ordered NbS1.5Te0.5, two-dimensional crystal, uniaxial strain εxx = +0.8%, x ∥ shortest lattice vector by PBEsol (remark: doubtful) -> work function 5.75 eV
orthorhombic NbV2C (space group Cmcm, orthorhombic) by PBEsol (remark: doubtful: two programs disagree under PBEsol) -> reflectance at 589 nm 51.57 %, extinction coefficient at 589 nm 2.864
MnNi4 (space group I4/m) by r2SCAN -> net magnetic moment 1.29 μB per atom [experimental value: Ni0.8Mn0.2 (alloy): saturation moment per atom 0.43 μB (96 K, at elevated temperature, not extrapolated to 0 K, magnetization)]
orthorhombic La2FeRhGe4 (space group Amm2, orthorhombic) by r2SCAN -> lattice constant a 4.180 Å, lattice constant b 4.261 Å, lattice constant c 17.91 Å, density 7.567 g/cm³, mean distance to the nearest neighbour 2.624 Å, shortest distance from La to its first shell of neighbours 3.221 Å